DFT results

Heusler LiAg2Sn in Fm-3m | BLYP | formation energy: -0.19 eV/atom
rock-salt AgCl in Fm-3m, +1.5% uniaxial strain along [001] | DFT-r2SCAN | minimum optical phonon frequency ω_min at the Γ point (imaginary modes negative): 96.27 cm-1 | one-third of the trace of the high-frequency dielectric tensor: 4.508; vs observed: unstrained AgCl (Fm-3m): electronic permittivity = 4 (table mostly at 300 K)
TeBr2 in P42/mnm, #136 | rev-vdW-DF2 | electron effective mass m*: 0.35 m₀
WTeMo2O12 in P4, #75, under biaxial strain of -1.5% in the (100) plane | DFT-r2SCAN | cell volume per atom: 12.9 Å3/atom
W2Mo2Ru3Rh in Pm, -1.2% uniaxial strain along [100] | DFT-PBEsol | electronic density of states near the Fermi level (within about 0.2 eV): 0.796 states/eV per atom | strain energy E_s: 2.406 meV per atom | uniaxial tensile stress (negative in compression): -4.225 GPa
beta-quartz SiO2, under biaxial strain of +2% in the (10-10) plane | DFT-r2SCAN (remark: doubtful) | strain energy E_s: 7.240 meV per atom
Ir2GaSn in P-6m2, #187 | DFT-r2SCAN | calculated electronic band gap: 0.00 eV
Sr2MgWO6 in Fm-3m, +3.6% biaxial strain in the (001) plane | DFT-r2SCAN | strain energy E_s: 25.34 meV per atom | half-trace of the in-plane stress tensor (compression negative): 8.665 GPa